Computed values

- cesium dichloroiodide [P6₃/mmc]: r2SCAN meta-GGA εs 5
- Al₂LiNaTe₄ [I4̄]: r2SCAN+D3(BJ) εs 8
- CdSrSSe [R3m]: r2SCAN meta-GGA εs 18
- CsAgHfF6 [P312]: DFT (PBEsol) εs 7
- chalcopyrite NaPN₂: r2SCAN meta-GGA εs 9
- Rb₅Cs₃S₄ [Pm]: DFT (PBEsol) εs 10
- BaSrAsCl [R3m]: DFT (PBEsol) (remark: doubtful) εs 16
- HgMg₃S₄ [P4̄3m], +2% (110) biaxial strain: DFT (PBEsol) εs 9